Formula; Symmetry; Functional; Remark; Heat of formation [eV atom⁻¹]
Ni3PtSi2; P4mm; PBEsol; -; -0.6
BiCa2Li2Sb; P-6m2; rVV10; -; -0.9
CuO6Sr4Zn; C2/m; SevenNet-l3i5 (machine-learned potential); -; -2.2
CsKNa4Rb2Te4; I4mm; r2SCAN+D4; -; -1.2
InN3Sc2; C2/m; PBEsol; -; -1.3
Pb2AlNbO6; Pmm2; MACE-MPA-0 (machine-learned potential); -; -2.2
FrHgLiS2; I-4m2; PBEsol; -; -0.9
Ag3La4Zn; P4/mmm; PET-OMAD-S (machine-learned potential); -; -0.3
MgLaAu2Zn2; P-3m1; PBEsol; -; -0.6
InAlS3; R3c; PBEsol; -; -0.8
N4Nb3O4Ta; Cm; r2SCAN+D3(BJ); doubtful: it includes the strain energy of another functional's geometry; -2.0
BeCaGe; F-43m; HSE06; doubtful: it includes the strain energy of another functional's geometry; 0.0
Mg3ZnSe4; R-3m; r2SCAN; -; -1.2
CaLuNO; Pmma; r2SCAN; -; -2.5
CaIn3; Fm-3m; r2SCAN; -; -0.3
BrCl4IK2S; I4; PBEsol; -; -1.0
ordered Sn0.125Ge0.875; P-4m2; MACE-MPA-0 (machine-learned potential); -; 0.0
Hf3Se5Te3Ti; P3m1; rev-vdW-DF2; doubtful: it includes the strain energy of another functional's geometry; -1.2
Be2CdSe4Zn; Pm; PBEsol; -; -0.7
AsInO8SbY; I-4m2; AM05; -; -1.7
MoGeSi; Fdd2; PET-OMAD-S (machine-learned potential); -; -0.3
As3Y2Zr; I4/mmm; LDA; -; -1.5
Zn3STe2; Cmc21; PBEsol+D3(BJ); doubtful: it includes the strain energy of another functional's geometry; -0.5
Ag2RuW; Amm2; PBEsol; -; 0.6
Al2GaMgSr; Imm2; LDA; -; -0.3
NbPt2S2Se4; P3m1; HSE06+D3(BJ); doubtful: it includes the strain energy of another functional's geometry; -0.6
AuCs2GaH6; Cm; PET-OMat-S (machine-learned potential); doubtful: it relaxed to a cell whose proportions differ from the given one's by over 8%; -0.2
AuBiK2; Cmcm; PET-OMAD-S (machine-learned potential); -; -0.4
Cu8NiRh; P2/m; AM05; -; 0.0
Pt2S2SeTe; Pm; vdW-DF3-opt1; -; -0.4
Hg2Mn2STe3; R3m; r2SCAN; -; -0.4
MoF3; R-3c; PBEsol; not the ground state; -2.1